Calculated properties

Within r²SCAN+rVV10, the etch step (*Ge)SiH2Cl + H(g) → *Ge• + SiH3Cl(g) (H• breaking the last Si-Ge back bond, from the Si side) on Ge(111) with one H on each top Ge atom (1.25 nm^2 surface supercell) is found to have a zero-point vibrational energy correction to the adsorption energy before reaction of 0.02 eV and a zero-point vibrational energy correction to the overall reaction energy, separated reactants to separated products of 0.19 eV.
Hf on Si's site next to interstitial Cu in α-quartz SiO2 in P3221 (charge 0, spin 1/2, about C1 symmetry, nucleus: Si with 4 O at 1.59 to 1.62 Å, 4.72 Å from the atom with the most spin) was studied in DD-PBE0 on HSE06 geometries (remark: this charge is never the stable one; the isotropic part lacks core polarization), where its ²⁹Si Fermi contact term equals -6.64 MHz and its anisotropic ²⁹Si hyperfine constant b (A∥ = a + 2b) equals -0.36 MHz.
A C atom (bonded to O and 3 C; one of 4 alike) of intact adsorbed Hf(OtBu)4 on monoclinic HfO$_{2}$(-111) hydroxylated to 2.3 bridged and 2.3 terminal OH groups/nm² (adsorbate coverage of 0.57 per nm²) was studied in PBEsol ΔSCF on r²SCAN+rVV10 geometries (remark: not checked against measurements), where its core-level C 1s binding-energy shift (relative to C bonded to O and 3 C in gaseous Hf(OtBu)4) equals -0.38 eV.
Within rev-vdW-DF2, Al(CH$_{3}$)$_{2}$Cl* → Al(CH$_{3}$)Cl* + CH$_{3}$* on Al-terminated NiAl(100) (remark: this method puts whole depositions too far uphill) is found to have an energy change of the surface reaction, each species adsorbed on its own of -0.46 eV.
Within PBEsol (partly with r²SCAN force constants) + T-matrix and Boltzmann transport, a Sr substitutional on In in InP ([defect] = 1×10²⁰ cm⁻³, q = -1, ignoring scattering from mobile carriers) (remark: the same calculation in r2SCAN missed its lab check on dopants that give free carriers; the defect's scattering is probably a little low) is found to have an average rate of phonon scattering by defects at 0.5 THz of 0.46 ns⁻¹, an average rate of phonon scattering by defects at 1 THz of 82 ns⁻¹, an average rate of phonon scattering by defects at 1.5 THz of 79 ns⁻¹, an average rate of phonon scattering by defects at 2 THz of 53 ns⁻¹ and an average rate of phonon scattering by defects at 3 THz of 2.8 ns⁻¹.
Within HISS, a Si vacancy near the interface of amorphous SiO2 on amorphous InGaZnO4 (1.8 Å into the amorphous SiO2 from interface 1) (remark: one site in one model; includes a wider rearrangement of the stack; the same calculation in HSE06 missed its lab check) is found to have an E(+2/+1) − E$_{V}$, with E$_{V}$ of amorphous InGaZnO$_{4}$ of 1.73 eV and an E(+1/0) − E$_{V}$, with E$_{V}$ of amorphous InGaZnO$_{4}$ of 1.90 eV.
Within r²SCAN on HSE06 geometries, a Mn substitutional on Ga adjacent to a S substitutional on N in GaN (charge +1, spin 2, about Cs symmetry, nucleus: Ga with 4 N at 1.94 to 1.96 Å, 3.29 Å from the atom with the most spin, mean of 2 alike) (remark: the isotropic part lacks core polarization; in a test radical the isotropic part was over 25% off the all-electron value) is found to have a ⁶⁹Ga isotropic hyperfine coupling of 21.5 MHz and a Ga-69 dipolar hyperfine constant A$_{dip}$ (A∥ = A$_{iso}$ + 2A_dip) of 1.04 MHz.
Within harmonic transition-state theory on RPBE//rev-vdW-DF2, the reaction Si2Cl6* → 2 SiCl3* on Si-terminated PtSi(011) (axes b < a < c) precovered with 5.7 Cl per nm² (cell cross-section 1.58 nm^2) (remark: the surface itself rearranges; the layer rearranges into a higher form than its reference, and a lower one may exist; a lower path, on which other bonds change too, may exist; may be too fast, as any rise to the separated fragments isn't counted; the reactant is unbound in this method, so this means little) is found to have a log10 k$_{fwd}$ (s⁻¹) at 200 °C of -55.9, a log10 k$_{fwd}$ (s⁻¹) at 300 °C of -44.1 and a log10 k$_{fwd}$ (s⁻¹) at 400 °C of -35.9.
Within HSE06, a Ga vacancy near the interface of pseudomorphic Al0.5Ga0.5N on GaN(0001) (6.2 Å into the GaN from interface 1, the Ga face, (0001), of GaN against Al0.5Ga0.5N, at a site bonded to 4 N) (remark: one site in one model; this method missed its lab check) is found to have a defect effective U parameter centered on charge state -1 of 0.43 eV and a defect effective U parameter centered on charge state -2 of 0.41 eV.
the reaction HfCp2N* → HfCpN* + (Cp)* on Hf/N-terminated HfN(100) was studied in harmonic transition-state theory on r²SCAN+rVV10//rev-vdW-DF2 (remark: the same calculation in rev-vdW-DF2 missed its lab check on barriers), where its log₁₀(k_−1/s⁻¹), reverse step, per site with θ = 1 for each reacting adsorbate, T = 300 °C equals 9.7.
Within r²SCAN with semicore states, a Zn atom (bonded to 4 O at 1.91 to 2.05 Å) in amorphous Ga-Zn oxide (Ga:Zn = 2:1) (defect-free, quenched sample 8) (remark: such values missed their lab check; a learned potential made the glass; the sign means little, as η is near 1) is found to have a ⁶⁷Zn quadrupolar coupling constant C_Q of -19.7 MHz.
Within PBEsol ΔSCF on r²SCAN+rVV10 geometries, a surface O atom (bonded to 3 In, and to Zn of the adsorbate; 0.4 Å below the adsorbate-free surface's top heavy atom) beside the adsorbed product of the step O-ZnEt* + H2O → O-Zn(OH)* + C2H6 (earlier: ZnEt2 binds at O-H and loses Et as C2H6) on hydroxylated bixbyite In2O3(111), with 3.4 bridging OH per nm² (coverage 0.56 per nm²) (remark: its lab check passed, but had no case like this; the product may have lower forms) is found to have an E$_{B}$(O 1s) (adsorbate-free surface E$_{vac}$ = 0, calibrated to one experimental line) of 534.36 eV and an O 1s BE shift from the substrate signal of 0.31 eV.
MoO$_{2}$Br$_{2}$(a) → MoOBr$_{2}$(a) + O(a) on Si-terminated t-MoSi$_{2}$(112) predosed to a coverage of 19.4 Mo atoms/nm² (cell cross-section 1.24 nm^2) was studied in r²SCAN+rVV10//rev-vdW-DF2 (remark: the same calculation in rev-vdW-DF2 missed its lab check on clean surfaces' barriers; the barrier may be far too high, as the path may not begin at the reactant's lowest pose), where its apparent activation energy relative to the gas-phase reactant equals -7.17 eV.
the reaction Mo(CH2CHCH2)Cp(CO)2* + O* → Mo(cyclo[CCHCHCHCH])(CH2CHCH2)(CO)2* + OH* on Mo(110) precovered with 4.6 O per nm² (cell cross-section 1.75 nm^2) was studied in RPBE//rev-vdW-DF2 (remark: the barrier may be too high, as the path starts above the reactants' lowest state; the clean surface's cell may differ in width), where its transition-state energy relative to that on the clean surface, both referenced to the gas phase equals 1.46 eV.
cleavage of Al(C$_{2}$H$_{5}$)$_{2}$I* into Al(C$_{2}$H$_{5}$)$_{2}$* + I* on a D0₂₃ ZrAl$_{3}$(110) slab terminated by Al was studied in r²SCAN+rVV10//rev-vdW-DF2 (remark: the same calculation in rev-vdW-DF2 missed its lab check; no saddle, as the path falls straight to the products; a reactant or product has no intact minimum; further bonds break past the saddle), where its barrier along the proposed path, relative to the gas-phase reactant equals -1.87 eV.
La on Al's site next to interstitial Cu in α-Al2O3 in R-3c (charge 0, spin 1/2, about C1 symmetry, nucleus: Cu with 3 O at 1.95 to 2.00 Å and 1 Al at 2.17 Å, part of the defect and with the most spin) was studied in HSE06 (remark: this charge is never the stable one), where its local spin population from Voronoi analysis equals 0.276 electrons, its spin-up minus spin-down s occupation in the atom's PAW sphere equals 0.109 electrons, its local p-channel spin population (PAW-sphere projection) equals 0.036 electrons and its d-orbital spin population in the atom's PAW sphere equals 0.004 electrons.
Within binary-encounter-Bethe (BEB) theory on G0W0 levels//ωB97X-D3(BJ), gaseous WOI2 (name: diiodooxotungsten) (remark: not checked against measurements) is found to have a maximum total electron ionization cross section σ$_{max}$ of 17.2 Å² and an electron energy E$_{max}$ at peak ionization cross section of 60 eV.
The band of the antisymmetric stretch of H bonded to B and Si (mixed with the symmetric stretch of H bonded to B and Si; one mode per cell) at the reacting site after the step B2H6(g) → BH3* + BH3(g) (at the two atoms of one dimer (bare Si and bare Si)) on Si(001)-(2×1):H surface (termination intact outside the sites involved) (supercell cross-section 2.4 nm²) was studied in r²SCAN+rVV10 (remark: not checked against measurements; the product may have lower forms), where its out-of-plane IR intensity per cell equals 1.6 km/mol.
Within r²SCAN+rVV10, Zr(NEtMe)4 adsorbed on hydroxylated wurtzite ZnO(0001), with 5.6 bridging OH per nm² (coverage 0.69 per nm², intact) (remark: partly dissociated, with a bond stretched by over 18%; the slab has an unscreened polarization field; a bond of the surface opens) is found to have a net Bader charge of the adsorbate of 0.03 e and an adsorbate-induced shift of the vacuum level of 1.03 eV.
Within TASK, a Si vacancy near the SiO$_{2}$/Si(001) interface (model 3) (0.5 Å into the Si from interface 1, Si coordination 4) (remark: one site in one model; includes a wider rearrangement of the stack; its rebonding leaves an atom further out short of a bond; the same calculation in HSE06 missed its lab check) is found to have a defect effective U parameter centered on charge state -1 of -0.24 eV.
Within HSE06, an O vacancy with added H near the interface of amorphous SiO2 on β-Ga2O3(-201) (1.0 Å into the β-Ga2O3 from interface 1) (remark: one site in one model; the passivant doesn't stay bonded at the defect; an unsure charge correction; its depth differs with its charge; not checked against measurements) is found to have a binding energy (positive if bound) relative to a free H atom (Fermi level at the VBM of β-Ga2O3) of 5.58 eV and a binding energy (positive if bound) relative to a free H atom (Fermi level at mid-gap of β-Ga2O3) of 3.49 eV.
Within r²SCAN, extra Cl atom at an interstitial site in an Ru(0001)/a-HfO$_{2}$/Ru(0001) sandwich (d = 1.8 Å from the electrode's outermost plane, interface 1, 10.5×10¹³ cm^-2) (remark: one site in one model) is found to have an electrons donated by the defect to the electrode (Bader) of -0.41, a shortest bond distance from the Cl atom, to a neighboring Ru of 2.380 Å and a Bader charge of the Cl atom of -0.48 e.
An O atom (bonded to 3 Ga; 3.28 Å from the defect) at interstitial H (charge -1; as a hydroxyl; nearest metals Ga at 2.4 Å, Ga at 2.4 Å, In at 2.8 Å, Ga at 2.9 Å and Ga at 3.0 Å) in amorphous oxide with a metal composition of In:Ga:Zn = 1:2:1 was studied in r²SCAN (remark: not checked against measurements; a learned potential made the glass; it may ionize in a larger cell; metals trap two of the electrons, and in HSE06 such forms are almost never as stable as charge +1; includes a lasting rearrangement of the glass; without the cell's charged background, about 0.2 eV higher per unit of positive charge; with the core hole its sign may differ), where its ΔE$_{B}$(O 1s, initial state) with respect to the pristine-film O average equals -0.14 eV and its initial-state O 1s core-level binding energy shift relative to the same atom in the defect-free structure equals -0.10 eV.
Within binary-encounter-Bethe (BEB) theory on G0W0 levels//ωB97X-D3(BJ), gaseous In(iPr)3 (name: triisopropylindium) (remark: not checked against measurements) is found to have an electron-impact ionisation rate coefficient for Maxwellian electrons at kT = 2 eV of 1.1e-15 m³/s, an electron-impact ionisation rate coefficient for Maxwellian electrons at kT = 3 eV of 7.8e-15 m³/s, an electron-impact ionisation rate coefficient for Maxwellian electrons at kT = 5 eV of 4.7e-14 m³/s and an electron-impact ionisation rate coefficient for Maxwellian electrons at kT = 10 eV of 2.3e-13 m³/s.
Interstitial Ar in Ru in P63/mmc (most stable site, Ar next to 4 Ru, Ar taken from Ar gas) was studied in RPBE on rescaled r²SCAN geometries (remark: not checked against measurements; the small cell strains the interstitial, raising its energy), where its dissolution energy neglecting zero-point vibrations equals 14.04 eV and its zero-point-corrected dissolution energy (zero-point term from r²SCAN) equals 14.12 eV.
Within harmonic transition-state theory on rev-vdW-DF2, the elementary step RhCl3* → RhCl2* + Cl* on CH3-covered Rh(111) with 7.0 preadsorbed CH3 per nm² (slab cell with a surface area of 1.01 nm²) (remark: this method missed its lab check on clean surfaces' barriers; the saddle has no imaginary mode on a rigid slab; may be too fast, as any rise to the separated fragments isn't counted) is found to have a log10 k$_{fwd}$ (s⁻¹) at 200 °C of 5.5, a log10 k$_{fwd}$ (s⁻¹) at 300 °C of 6.7, a log10 k$_{fwd}$ (s⁻¹) at 400 °C of 7.5 and a log10 of the reactive sticking coefficient at 300 °C, neglecting site blocking by the layer of 0.0.
Al on Zr's site next to La on Zr's site in HfZrO4 in Pc (polar orthorhombic phase, Hf and Zr in alternate (001) planes, charge -1, spin 1/2, about C1 symmetry, nucleus: Hf with 7 O at 2.05 to 2.30 Å, 2.14 Å from the atom with the most spin) was studied in r²SCAN on HSE06 geometries (remark: this charge is never the stable one; the isotropic part lacks core polarization), where its A$_{iso}$(¹⁷⁷Hf) equals 5.61 MHz and its axial part (A∥ − A$_{iso}$)/2 of the ¹⁷⁷Hf hyperfine tensor equals 3.15 MHz.
Within r²SCAN+rVV10//rev-vdW-DF2, N$_{2}$O on the (111) surface of iridium precovered with 7.8 chlorine atoms per nm² (cell cross-section 1.03 nm^2) (remark: the same calculation in rev-vdW-DF2 missed its lab check on clean surfaces; the search may have missed a lower arrangement of the layer) is found to have an adsorption energy E$_{ads}$ (negative = bound) of -0.22 eV.
Within r²SCAN, Ti on Cu's site in Cu2O in Pn-3m is found to have a d$_{NN}$(Ti–O) at q = 0 of 1.78 Å and a Ti off-site displacement, q = 0 of 0.65 Å.
gaseous ReOF5 (name: pentafluorooxorhenium) was studied in binary-encounter-Bethe (BEB) theory on G0W0 levels//ωB97X-D3(BJ) (remark: not checked against measurements), where its total EI cross section (15 eV) equals 0.0147 Å², its total EI cross section (20 eV) equals 1.35 Å², its total EI cross section (30 eV) equals 4.79 Å², its total EI cross section (50 eV) equals 8.59 Å², its total EI cross section (70 eV) equals 10.2 Å² and its total EI cross section (100 eV) equals 11.1 Å².
An H atom (of a hydroxyl; nearest O at 0.990 and 1.79 Å; its O has Zn at 1.98 Å (which has 4 O), Zn at 2.22 Å (5 O), In at 2.28 Å (6 O)) at interstitial H (charge -1; as a hydroxyl; nearest metals Zn at 2.1 Å, Zn at 2.4 Å, In at 2.7 Å, In at 2.8 Å and In at 2.9 Å) in amorphous In-Zn-O with In:Zn = 2:1 was studied in HSE06 on r²SCAN geometries (remark: such values missed their lab check, which had only other elements; a learned potential made the glass; it may ionize in a larger cell; metals trap two of the electrons, and in HSE06 such forms are almost never as stable as charge +1), where its ²H NMR quadrupolar coupling parameter C_Q equals 0.228 MHz and its asymmetry parameter η of the electric field gradient tensor equals 0.07.
Within LAK on r²SCAN geometries, c-SrTiO$_{3}$:H (Pm-3m) with H_O on 2.08% of O sites, 1.0×10²¹ cm⁻³ (periodic charge-neutral doping, pristine r2SCAN lattice constants, SOC not included) (remark: the same calculation in HSE06 missed its lab check) is found to have a calculated change in E$_{g}$ on adding as many electrons to the undoped host in jellium of 0.090 eV, an optical effective mass for the same electron doping modelled by a uniform neutralising background instead of dopants of 0.772 mₑ and an unscreened plasma energy ħω_p of the undoped host at the same electron density in jellium of 1.37 eV.